Benchmark for cubic perovskite AgNbO3

Lattice constant a: calculated: hybrid DFT (HSE06) 3.95 Å; DFT (r2SCAN) 3.961 Å; DFT (PBEsol) 3.947 Å | experiment: 3.96 Å (cubic Pm-3m, 903 K)